First-principles data

Crystal	Case	Theory	Remark	Result
gas-phase reaction SiCl2(CH3)2 → SiCl(CH2)(CH3) + HCl	-	transition-state theory on PBE0-D3(BJ) with Lindemann falloff	the same calculation in ωB97M-V missed its lab check on main-group rates; the saddle lies below the separated products	base-10 logarithm of the reaction rate constant in s⁻¹ at 300 °C in N2 at 100 Pa -14.6
the gas-phase reaction CH3C(CH2)NC(CH3)NCCH2 → CH3C(CH2)NCCH2 + CH2CNH	-	transition-state theory on ωB97M(2)//PBE0-D3(BJ) with Lindemann falloff	the same calculation in ωB97M-V missed its lab check on main-group rates	base-10 logarithm of the reaction rate constant in s⁻¹ at 300 °C in N2 at 100 Pa -7.2
gas-phase reaction IrO2 → Ir + O2	-	transition-state theory on ωB97M-V//PBE0-D3(BJ) with Lindemann falloff	this method missed its lab check on main-group rates; spin-contaminated	base-10 logarithm of the reaction rate constant in s⁻¹ at 300 °C in N2 at 100 Pa -30.4
N diffusion toward the bulk at the Ir(111) surface	N overlayer of areal density 10.3 nm⁻² (6 atoms per cell), most weakly held atom penetrating from its optimal site no more than 2.15 Å beneath the surface to its optimal site 2.15 to 4.3 Å beneath it, remainder left adsorbed	RPBE + harmonic transition-state theory on rescaled rev-vdW-DF2 geometries and vibrations	not checked against measurements	rate constant at 200 °C expressed as log₁₀(k/s⁻¹) -7.7; rate constant at 300 °C expressed as log₁₀(k/s⁻¹) -4.0; rate constant at 400 °C expressed as log₁₀(k/s⁻¹) -1.5
outward diffusion of C at the Pd(111) surface	1.7 C atoms/nm², from its most stable site up to 2.15 Å deep to that on the surface	r2SCAN+rVV10 + harmonic transition-state theory on rescaled rev-vdW-DF2 geometries and vibrations	-	rate constant at 200 °C expressed as log₁₀(k/s⁻¹) 2.7; rate constant at 300 °C expressed as log₁₀(k/s⁻¹) 4.4; rate constant at 400 °C expressed as log₁₀(k/s⁻¹) 5.7
gas-phase reaction SiCl3CH2CHCH2 → CH2CHCH2Cl + SiCl2	-	transition-state theory on r2SCAN-D4//PBE0-D3(BJ) with Lindemann falloff	the same calculation in ωB97M-V missed its lab check on main-group rates; the saddle lies below the separated products	base-10 logarithm of the reaction rate constant in s⁻¹ at 300 °C in N2 at 100 Pa -15.7
amorphous Hf2Si2O5N2	reaction Si-O + H2O → Si-OH + H-O of one molecule with one Si-O bond, at one 1.64 Å bond picked for a low transition state, with the attacked Si bonded to 3 O and 1 N, and the leaving O to 1 Si and 2 Hf at angles of 90° and 138° to the bond	transition-state theory on r2SCAN+rVV10	not checked against measurements; a learned potential made the glass; other bonds change too; may be several orders of magnitude too high; the search is unsure in glasses with a metal; includes the molecule's move from another atom, where it may react more easily; the attacked bond doesn't fully break; no tunnelling or back reaction	log₁₀ k (k in s⁻¹, from the reactant complex, 25 °C) 3.0
inward H diffusion step at the NiSi(111) surface terminated by Ni and Si	axes b < a < c, 1.3 H atoms/nm², from its most stable site on the surface to that up to 2.15 Å deep, no tunneling	BEEF-vdW + harmonic transition-state theory on rescaled rev-vdW-DF2 geometries and vibrations	not checked against measurements; a lower route may have been missed	rate constant at 200 °C expressed as log₁₀(k/s⁻¹) -2.1; rate constant at 300 °C expressed as log₁₀(k/s⁻¹) 0.6; rate constant at 400 °C expressed as log₁₀(k/s⁻¹) 2.5
porous organosilicate glass (SiCOH) with two methyl groups to three Si (modelled as Si27C18O45H54)	reaction Si-CH3 + NH3 → Si-NH2 + CH4 of one molecule with one Si-CH3 bond, at one 1.84 Å bond picked for a low transition state, with the attacked Si bonded to 3 O and 1 C, and the leaving C to 3 H and 1 Si at angles of 109°, 112° and 112° to the bond	transition-state theory on r2SCAN+rVV10	not checked against measurements; the glass is a bond-switching model; may be several orders of magnitude too high; no tunnelling or back reaction	log₁₀ k (k in s⁻¹, from the reactant complex, 25 °C) -25.2; log10 of the rate in s⁻¹, normalized per bond, at the equilibrium gas loading for 1 bar and 25 °C -26.9
gas-phase reaction Ir(MeCp)(cod) → IrH(cod) + cyclo[C(CH2)CHCHCHCH]	cod: 1,5-cyclooctadiene	transition-state theory on r2SCAN-D4//PBE0-D3(BJ) with Lindemann falloff	the same calculation in ωB97M-V missed its lab check on main-group rates; the saddle lies below the separated products	base-10 logarithm of the reaction rate constant in s⁻¹ at 300 °C in N2 at 100 Pa -14.2
a-SiOₓ (x = 1.5, Si44O66 model)	reaction Si-O + HF → Si-F + H-O of one molecule with one Si-O bond, for cleavage of one representative 1.63 Å bond between the attacked Si, bound to 3 O and 1 Si, and the leaving O, bridging 2 Si at 146°	transition-state theory on r2SCAN+rVV10	not checked against measurements; the glass is a bond-switching model; may be several orders of magnitude too high; no tunnelling or back reaction	log₁₀ k (k in s⁻¹, from the reactant complex, 25 °C) -12.8; log10 of the rate in s⁻¹, normalized per bond, at the equilibrium gas loading for 1 bar and 25 °C -13.1
gas-phase reaction Si(CH3)3(OC(CH3)(CHC(CH3)(O))) → Si(CH2)(CH3)(OC(CH3)(CHC(CH3)(O))) + CH4	-	transition-state theory on r2SCAN-D4//PBE0-D3(BJ) with Lindemann falloff	the same calculation in ωB97M-V missed its lab check on main-group rates	base-10 logarithm of the reaction rate constant in s⁻¹ at 300 °C in N2 at 100 Pa -14.1